We ran r²SCAN on Ba2Rh3AuSn4 (P-4m2, No. 115) and found that its interband imaginary permittivity ε″ at 3 eV is 6.4 and its interband imaginary permittivity ε″ at 5 eV is 6.3. When Ba3Pt7In2 (R-3m, No. 166) is calculated with r²SCAN, the interband imaginary permittivity ε″ at 0.5 eV is 64, the interband imaginary permittivity ε″ at 0.75 eV is 39, the interband imaginary permittivity ε″ at 1 eV is 36, the interband imaginary permittivity ε″ at 1.25 eV is 26, the interband imaginary permittivity ε″ at 1.5 eV is 22 and the interband imaginary permittivity ε″ at 2 eV is 21. We ran r²SCAN on NiZn15 (P-6m2, No. 187) and found that its interband imaginary permittivity ε″ at 3 eV is 25 and its interband imaginary permittivity ε″ at 5 eV is 2.9. We ran r²SCAN on Ta2NbGe (Cmcm, No. 63) and found that its interband imaginary permittivity ε″ at 3 eV is 16 and its interband imaginary permittivity ε″ at 5 eV is 13. We ran r²SCAN on copper(I) phosphide (P-3m1, No. 164) and found that its interband imaginary permittivity ε″ at 0.5 eV is 24, its interband imaginary permittivity ε″ at 0.75 eV is 11, its interband imaginary permittivity ε″ at 1 eV is 12, its interband imaginary permittivity ε″ at 1.25 eV is 13, its interband imaginary permittivity ε″ at 1.5 eV is 28 and its interband imaginary permittivity ε″ at 2 eV is 25. We ran r²SCAN on SrRhGa2 (R-3m) and found that its interband imaginary permittivity ε″ at 0.5 eV is 20, its interband imaginary permittivity ε″ at 0.75 eV is 36, its interband imaginary permittivity ε″ at 1 eV is 39, its interband imaginary permittivity ε″ at 1.25 eV is 17, its interband imaginary permittivity ε″ at 1.5 eV is 9.8 and its interband imaginary permittivity ε″ at 2 eV is 7.7. When Y5Au2Sn (I4/mcm, No. 140) is calculated with r²SCAN, the interband imaginary permittivity ε″ at 3 eV is 8.6 and the interband imaginary permittivity ε″ at 5 eV is 7.3. We ran r2SCAN+rVV10 on Ba3Sn2Bi3 (C2/m, No. 12) and found that its interband imaginary permittivity ε″ at 0.5 eV is 16, its interband imaginary permittivity ε″ at 0.75 eV is 19, its interband imaginary permittivity ε″ at 1 eV is 19, its interband imaginary permittivity ε″ at 1.25 eV is 20, its interband imaginary permittivity ε″ at 1.5 eV is 14 and its interband imaginary permittivity ε″ at 2 eV is 16. When manganese disilicide (P4/mmm, No. 123) is calculated with r²SCAN, the interband imaginary permittivity ε″ at 0.5 eV is 2.9, the interband imaginary permittivity ε″ at 0.75 eV is 17, the interband imaginary permittivity ε″ at 1 eV is 14, the interband imaginary permittivity ε″ at 1.25 eV is 10, the interband imaginary permittivity ε″ at 1.5 eV is 9.0 and the interband imaginary permittivity ε″ at 2 eV is 16. We ran r²SCAN on Th6Cd7 (Pbam, No. 55) and found that its interband imaginary permittivity ε″ at 0.5 eV is 126, its interband imaginary permittivity ε″ at 0.75 eV is 92, its interband imaginary permittivity ε″ at 1 eV is 73, its interband imaginary permittivity ε″ at 1.25 eV is 57, its interband imaginary permittivity ε″ at 1.5 eV is 45 and its interband imaginary permittivity ε″ at 2 eV is 27. When LaCu2 (I41/amd, No. 141) is calculated with r²SCAN, the interband imaginary permittivity ε″ at 0.5 eV is 86, the interband imaginary permittivity ε″ at 0.75 eV is 54, the interband imaginary permittivity ε″ at 1 eV is 35, the interband imaginary permittivity ε″ at 1.25 eV is 29, the interband imaginary permittivity ε″ at 1.5 eV is 27 and the interband imaginary permittivity ε″ at 2 eV is 13. We ran r²SCAN on Zr2N (P42/mnm, No. 136) and found that its interband imaginary permittivity ε″ at 0.5 eV is 23, its interband imaginary permittivity ε″ at 0.75 eV is 27, its interband imaginary permittivity ε″ at 1 eV is 26, its interband imaginary permittivity ε″ at 1.25 eV is 21, its interband imaginary permittivity ε″ at 1.5 eV is 16 and its interband imaginary permittivity ε″ at 2 eV is 13. We ran r²SCAN on EuC2 (I4/mmm) and found that its interband imaginary permittivity ε″ at 3 eV is 1.3 and its interband imaginary permittivity ε″ at 5 eV is 2.8. When VFeNiPt (I-4m2, No. 119) is calculated with r²SCAN, the interband imaginary permittivity ε″ at 3 eV is 23 and the interband imaginary permittivity ε″ at 5 eV is 7.2. We ran r²SCAN on ordered ScMg0.5Zn0.5Ga (P-6m2, No. 187) and found that its interband imaginary permittivity ε″ at 3 eV is 14 and its interband imaginary permittivity ε″ at 5 eV is 9.6. We ran r²SCAN on GdFe4Al8 (I4/mmm) and found that its interband imaginary permittivity ε″ at 3 eV is 15 and its interband imaginary permittivity ε″ at 5 eV is 12.